DFT results

When Zr2RhAl3 (R-3m) is calculated with r²SCAN, the imaginary dielectric function ε2 (interband only) at 0.5 eV is 71, the imaginary dielectric function ε2 (interband only) at 0.75 eV is 49, the imaginary dielectric function ε2 (interband only) at 1 eV is 42, the imaginary dielectric function ε2 (interband only) at 1.25 eV is 27, the imaginary dielectric function ε2 (interband only) at 1.5 eV is 29 and the imaginary dielectric function ε2 (interband only) at 2 eV is 18.
When InIrRhY (No. 216) is calculated with r²SCAN, the imaginary dielectric function ε2 (interband only) at 0.5 eV is 90, the imaginary dielectric function ε2 (interband only) at 0.75 eV is 66, the imaginary dielectric function ε2 (interband only) at 1 eV is 51, the imaginary dielectric function ε2 (interband only) at 1.25 eV is 36, the imaginary dielectric function ε2 (interband only) at 1.5 eV is 21 and the imaginary dielectric function ε2 (interband only) at 2 eV is 13.
We ran r²SCAN on Ag2Eu (No. 74) and found that its imaginary dielectric function ε2 (interband only) at 3 eV is 5.6 and its imaginary dielectric function ε2 (interband only) at 5 eV is 4.1.
We ran r²SCAN on La3Rh4Zn7 (No. 12) and found that its imaginary dielectric function ε2 (interband only) at 0.5 eV is 90, its imaginary dielectric function ε2 (interband only) at 0.75 eV is 56, its imaginary dielectric function ε2 (interband only) at 1 eV is 43, its imaginary dielectric function ε2 (interband only) at 1.25 eV is 32, its imaginary dielectric function ε2 (interband only) at 1.5 eV is 26 and its imaginary dielectric function ε2 (interband only) at 2 eV is 20.
When AgPdSe4 (No. 10) is calculated with r²SCAN, the imaginary dielectric function ε2 (interband only) at 3 eV is 10 and the imaginary dielectric function ε2 (interband only) at 5 eV is 3.6.
We ran r²SCAN on Si6TaW2 (No. 21) and found that its imaginary dielectric function ε2 (interband only) at 3 eV is 21 and its imaginary dielectric function ε2 (interband only) at 5 eV is 23.
We ran r²SCAN on AsPd6Sr2 (No. 12) and found that its imaginary dielectric function ε2 (interband only) at 3 eV is 10 and its imaginary dielectric function ε2 (interband only) at 5 eV is 5.3.
We ran r²SCAN on P2PtS3Sc6 (No. 12) and found that its imaginary dielectric function ε2 (interband only) at 0.5 eV is 53, its imaginary dielectric function ε2 (interband only) at 0.75 eV is 37, its imaginary dielectric function ε2 (interband only) at 1 eV is 19, its imaginary dielectric function ε2 (interband only) at 1.25 eV is 14, its imaginary dielectric function ε2 (interband only) at 1.5 eV is 9.3 and its imaginary dielectric function ε2 (interband only) at 2 eV is 6.3.
We ran r²SCAN on BaCaAu2In2 (P-3m1) and found that its imaginary dielectric function ε2 (interband only) at 0.5 eV is 31, its imaginary dielectric function ε2 (interband only) at 0.75 eV is 20, its imaginary dielectric function ε2 (interband only) at 1 eV is 15, its imaginary dielectric function ε2 (interband only) at 1.25 eV is 20, its imaginary dielectric function ε2 (interband only) at 1.5 eV is 26 and its imaginary dielectric function ε2 (interband only) at 2 eV is 17.
We ran r²SCAN on AlGa4La2Pd3 (No. 115) and found that its imaginary dielectric function ε2 (interband only) at 3 eV is 8.3 and its imaginary dielectric function ε2 (interband only) at 5 eV is 7.2.
We ran r²SCAN on AgIn3LaPd2Y2 (No. 38) and found that its imaginary dielectric function ε2 (interband only) at 3 eV is 12 and its imaginary dielectric function ε2 (interband only) at 5 eV is 6.3.
When CoNi (No. 51) is calculated with r²SCAN, the imaginary dielectric function ε2 (interband only) at 0.5 eV is 25, the imaginary dielectric function ε2 (interband only) at 0.75 eV is 29, the imaginary dielectric function ε2 (interband only) at 1 eV is 35, the imaginary dielectric function ε2 (interband only) at 1.25 eV is 41, the imaginary dielectric function ε2 (interband only) at 1.5 eV is 43 and the imaginary dielectric function ε2 (interband only) at 2 eV is 29.